Boron substituting for silicon complexed with boron substituting for silicon (B_Si–B_Si) in 3C-SiC (minimum-energy configuration at every charge state) was studied in r²SCAN (remark: the pair may not be bound; not checked against measurements), where its relaxation volume in charge state -2 with the Fermi level at the valence band maximum equals -11.9 Å³, its ΔV_rel (q = -2, E_F = E_C) equals -11.0 Å³, its lowest (most negative or least positive) strain derivative of the formation energy among defect orientations, (001) biaxial tension, charge state -2, Fermi level at the valence band maximum equals 225 meV/%, its biaxial strain coefficient of the defect formation energy ((001) plane, tensile positive), highest value over all orientations, charge state -2, Fermi energy at the valence-band edge equals 228 meV/%, its strain derivative of the defect formation energy for uniaxial stress along [110] (tensile strain positive), charge state -2, E_F at the VBM, minimum over defect orientations equals 118 meV/% and its formation energy change per unit tensile strain under [110] uniaxial stress, highest value over orientations, q = -2, E_F at the valence band maximum equals 121 meV/%.
Within HSE, a boron interstitial defect (B_i) in monoclinic HfO2 (P21/c) (minimum-energy configuration at every charge state) (remark: not checked against measurements) is found to have a relaxation volume in charge state +3 with the Fermi level at the valence band maximum of 7.1 Å³, a ΔV_rel (q = +3, E_F = E_C) of 7.2 Å³, a gradient of formation energy against tensile biaxial strain, (001) plane, charge +3, p-type limit (E_F at VBM) of 9 meV/% and a linear coefficient of E_f(ε) for uniaxial stress in the [100] direction, ε > 0 in tension, charge state +3, ε_F at the VBM of 83 meV/%.